DFT results

NaCl-type MgO, (111)-oriented film, in-plane lattice constants fixed to those of VN, space group R-3m; r²SCAN+rVV10 (remark: not checked against measurements); average length of the bonds to magnesium: 2.068 angstrom; shortest nearest-neighbour bond length at Mg sites: 2.068 angstrom; effective coordination number of Mg: 6; greatest distance of any Mg atom from its ideal site: 0.00 angstrom; greatest distance of any O atom from its ideal site: 0.00 angstrom
wurtzite MgO with 3 Be for Mg in 16 formula units, lowest in energy of the configurations tested, no applied stress, space group Pm; r²SCAN+rVV10 (remark: not checked against measurements; the wurtzite cell's phonons weren't tested); average length of the bonds to magnesium: 2.016 angstrom; effective coordination number of Mg: 4.7; average length of the bonds to beryllium: 1.684 angstrom; effective coordination number of Be: 3.7
a (111) superlattice of rock-salt MgO and BeO, 3 and 1 cation planes in turn, stress-free, space group C2/m; r²SCAN+rVV10 (remark: not checked against measurements; the rock-salt cell is probably only metastable); average length of the bonds to magnesium: 2.083 angstrom; shortest nearest-neighbour bond length at Mg sites: 1.949 angstrom; effective coordination number of Mg: 5.7; greatest distance of any Mg atom from its ideal site: 0.33 angstrom; average length of the bonds to beryllium: 1.621 angstrom; shortest nearest-neighbour bond length at Be sites: 1.485 angstrom
Be-doped rock-salt MgO (1 Be replacing Mg in 16 formula units), epitaxial (111) film at +2% misfit strain, monoclinic Cm; r²SCAN+rVV10 (remark: not checked against measurements); average length of the bonds to magnesium: 2.109 angstrom; shortest nearest-neighbour bond length at Mg sites: 2.025 angstrom; effective coordination number of Mg: 5.9; greatest distance of any Mg atom from its ideal site: 0.10 angstrom; average length of the bonds to beryllium: 1.650 angstrom; shortest nearest-neighbour bond length at Be sites: 1.642 angstrom
the 180° domain wall on (11-20) in wurtzite MgS, the armchair inversion boundary, at -3% biaxial strain across the polar axis; r²SCAN+rVV10; lav(Mg), domain interior: 2.419 angstrom; average bond length of Mg at the domain wall: 2.412 angstrom; d_mean(Mg) at the domain-wall-motion transition state: 2.405 angstrom
a (001) superlattice of rock-salt MgO and BeO, 2 and 2 cation planes in turn, stress-free, space group P4/nmm; r²SCAN+rVV10 (remark: not checked against measurements; the rock-salt cell is probably only metastable; the structure is a saddle, not a minimum); average length of the bonds to magnesium: 2.020 angstrom; shortest nearest-neighbour bond length at Mg sites: 1.935 angstrom; effective coordination number of Mg: 5.8; greatest distance of any Mg atom from its ideal site: 0.10 angstrom; average length of the bonds to beryllium: 1.824 angstrom; shortest nearest-neighbour bond length at Be sites: 1.605 angstrom
MgO/BeO superlattice (rock salt, (110) orientation), repeat unit of 3 + 1 cation layers, cell fully relaxed in Pm symmetry; r²SCAN+rVV10 (remark: not checked against measurements); average length of the bonds to magnesium: 2.084 angstrom; shortest nearest-neighbour bond length at Mg sites: 2.026 angstrom; effective coordination number of Mg: 5.9; greatest distance of any Mg atom from its ideal site: 0.16 angstrom; average length of the bonds to beryllium: 1.583 angstrom; shortest nearest-neighbour bond length at Be sites: 1.575 angstrom
the 180° domain wall on (31-40) in wurtzite MgTe, an IDB* with a kink every 3½ cells, whose step moves those kinks, at +3% biaxial strain across the polar axis; r²SCAN+rVV10; lav(Mg), domain interior: 2.824 angstrom; average bond length of Mg at the domain wall: 2.825 angstrom; d_mean(Mg) at the domain-wall-motion transition state: 2.822 angstrom